{"compound": "GaIn₅Se₆", "system": "two-dimensional structure", "method": "PBE0@PBE", "remark": "doubtful", "ionization potential (IP) [eV]": 6.68}
{"compound": "Ga₄ScYN₆", "space_group": "Cm, monoclinic", "system": "under biaxial strain of +1.6% in the (100) plane", "method": "B3LYP", "calculated bandgap [eV]": 4.17}
{"compound": "AlGaInN₃", "space_group": "Cc, monoclinic", "method": "PBE0", "calculated minimum direct energy gap [eV]": 3.425}
{"compound": "ScGa3N4", "space_group": "P-6m2", "system": "at 1.5 GPa", "method": "PET-OMat-S (machine-learned potential)", "cell volume per atom [A^3/atom]": 11.9}
{"compound": "ordered Al₀.₅Ga₁.₅NP", "space_group": "P3m1, trigonal", "system": "under biaxial strain of +0.8% in the (0001) plane", "method": "PET-OMat-S (machine-learned potential)", "cell volume per atom [A^3/atom]": 16.2}
{"compound": "MoSn₃S₈", "space_group": "P-6m2, hexagonal", "method": "r2SCAN+D3(BJ)-ATM+SOC", "formation energy [eV/atom]": -0.39}
{"compound": "ordered SnS₀.₅Se₀.₅", "system": "two-dimensional structure, +1.2% uniaxial strain along the shortest lattice vector", "method": "GGA-PBE", "calculated bandgap [eV]": 0.89}
{"compound": "FeRb₂As₂O₇", "space_group": "Cc, monoclinic", "method": "PBE+U", "formation energy [eV/atom]": -1.90}